First-principles data

- Br3 Cr1 Cs1 [C2/m], in the CsCrCl3 lattice: PBEsol electronic DOS in a window of about ±0.2 eV centered on the Fermi energy 0.447 states/eV per atom, spin polarization near the Fermi level 98.86 %, largest atomic spin magnetic moment 3.581 μ_B